DFT results

Task: estimate the r²SCAN-L result for silver at the magnesium position in magnesium indium oxide (space group No. 74) (sublattice concentration 1/4) (remark: doubtful: it includes the strain energy of another functional's geometry).
Answer: ΔE_sub 6.2 eV

Q: What does r²SCAN+rVV10 give for molybdenum at the vanadium position in VNbCSn (space group No. 164) (sublattice concentration 1/8)?
A: The ΔE_sub is 0.8 eV.